Computed values

formula; system; method; remark; result
decomposition of adsorbed CHCO to adsorbed CH and adsorbed CO on the Mo(110) surface; -; RPBE//rev-vdW-DF2; -; activation barrier from the adsorbed reactant 0.75 eV
*CH3C(C)CH2 → *CH3C(C)CH + *H on Al3Ti(110) (Al-terminated); -; rev-vdW-DF2; this method missed its lab check; activation barrier from the adsorbed reactant 1.25 eV
*AlCl2I → *AlClI + *Cl on the Al/Ni-terminated NiAl(110) facet; -; RPBE//rev-vdW-DF2; a pose with a barely broken bond is lower; activation barrier from the adsorbed reactant 0.45 eV
SiHBr2_ad → SiBr2_ad + H_ad on TiSi2(021) (C49 phase, Si termination, axes b > c > a); -; RPBE//rev-vdW-DF2; -; activation barrier from the adsorbed reactant 0.47 eV
decomposition of adsorbed CCHCHCCHC to adsorbed CCHCHC and adsorbed CHC on the Ru(0001) surface; -; optB88-vdW//rev-vdW-DF2; the same calculation in rev-vdW-DF2 missed its lab check; activation barrier from the adsorbed reactant 1.16 eV
surface reaction CH3CH_ads → CH2CH_ads + H_ads on single-crystal Rh(111); -; rev-vdW-DF2; this method missed its lab check; activation barrier from the adsorbed reactant 0.53 eV
formation of Al(N(CH3)2)* and Cl* from Al(N(CH3)2)Cl* on the Al-terminated (100) facet of RuAl; -; optB88-vdW//rev-vdW-DF2; the same calculation in rev-vdW-DF2 missed its lab check; activation barrier from the adsorbed reactant 0.44 eV
surface reaction SiH2CH3_ads → SiHCH3_ads + H_ads on single-crystal W(110); -; optB88-vdW//rev-vdW-DF2; the same calculation in rev-vdW-DF2 missed its lab check; activation barrier from the adsorbed reactant 0.05 eV
surface reaction CoH(ads) → Co(ads) + H(ads) on Co/Si-terminated CoSi(100); -; rev-vdW-DF2; "this method missed its lab check; the top lies below the separated reactants or products"; activation barrier from the adsorbed reactant 0.36 eV
the reaction PO* → O* + P* on Si-terminated CoSi2(111); -; optB88-vdW//rev-vdW-DF2; the same calculation in rev-vdW-DF2 missed its lab check; activation barrier from the adsorbed reactant 0.85 eV
surface reaction MoO(NH)Cl2(ads) → MoO(NH)Cl(ads) + Cl(ads) on the Mo/N-terminated (001) plane of β-Mo2N; -; rev-vdW-DF2; "this method missed its lab check; the program warned about an electronic state"; activation barrier from the adsorbed reactant 0.36 eV
Ti(NH)I3(ad) → Ti(HI)NI2(ad) on TiN(100) (N/Ti-terminated); -; r2SCAN+rVV10//rev-vdW-DF2; the same calculation in rev-vdW-DF2 missed its lab check; activation barrier from the adsorbed reactant 2.69 eV
the reaction Cu(acac)* → Cu* + acac* on Al-terminated θ-CuAl2(001); acac: acetylacetonate; RPBE//rev-vdW-DF2; "the surface itself rearranges; the saddle has no imaginary mode on a rigid slab"; activation barrier from the adsorbed reactant 0.23 eV
decomposition of adsorbed IrO(CH2CHCHCH2) to adsorbed IrO and adsorbed CH2CHCHCH2 on the Ir(111) surface; -; r2SCAN+rVV10//rev-vdW-DF2; the same calculation in rev-vdW-DF2 missed its lab check; activation barrier from the adsorbed reactant 0.56 eV
N transfer from adsorbed HfNCl2 to the Hf/N-terminated HfN(100) surface to give HfCl2* and N*; -; optB88-vdW//rev-vdW-DF2; "the same calculation in rev-vdW-DF2 missed its lab check; the program warned about an electronic state"; activation barrier from the adsorbed reactant 3.02 eV
the reaction CHC* → CH* + C* on Si-terminated ZrSi2(021) (axes c < a < b); -; RPBE//rev-vdW-DF2; -; activation barrier from the adsorbed reactant 1.21 eV
reaction SiF2CH3* → CH3* + SiF2* on Si-terminated MnP-type RhSi(011) (axes b < a < c); -; optB88-vdW//rev-vdW-DF2; the same calculation in rev-vdW-DF2 missed its lab check; activation barrier from the adsorbed reactant 0.64 eV
*Si2Cl6 → *SiCl2SiCl3 + *Cl on t-MoSi2(112) (tetragonal phase, Si-terminated); -; r2SCAN+rVV10//rev-vdW-DF2; "the same calculation in rev-vdW-DF2 missed its lab check; the saddle is mainly another motion than the bond's breaking"; "activation barrier from the adsorbed reactant 0.45 eV; energy of the transition state relative to the gas-phase reactant -0.15 eV"
the reaction Al(CH3CH(CH2)CH3)F* → AlF* + CH3CH(CH2)CH3* on Al/Ir-terminated IrAl(110); -; RPBE//rev-vdW-DF2; -; activation barrier from the adsorbed reactant 1.02 eV
reaction ring-C6* → chain-C6* on Si-terminated tetragonal WSi2(112); chain-C6: a chain of bare carbon atoms, ring-C6: a ring of bare carbon atoms; r2SCAN+rVV10//rev-vdW-DF2; "the same calculation in rev-vdW-DF2 missed its lab check; the surface itself rearranges; a pose that displaces a surface atom is lower"; activation barrier from the adsorbed reactant 1.17 eV
the reaction cyclo[C(CH2CH3)CH2CH2CH2CH2]* → cyclo[C(CH2CH3)CH2CH2CH2CH]* + H* on Si-terminated IrSi(011) (axes b < a < c); -; RPBE//rev-vdW-DF2; -; activation barrier from the adsorbed reactant 1.01 eV
SiF3CH3* → CH3* + SiF3* on Si-terminated Mo3Si(110); -; rev-vdW-DF2; "this method missed its lab check; DFT didn't follow the whole path"; "activation barrier from the adsorbed reactant 1.00 eV; energy of the transition state relative to the gas-phase reactant 0.69 eV"
H transfer to the surface, SiH2OC(CH3)(CHC(CH3)(O))* → SiHOC(CH3)(CHC(CH3)(O))* + H*, on Cu(111); -; optB88-vdW//rev-vdW-DF2; the same calculation in rev-vdW-DF2 missed its lab check; activation barrier from the adsorbed reactant 0.39 eV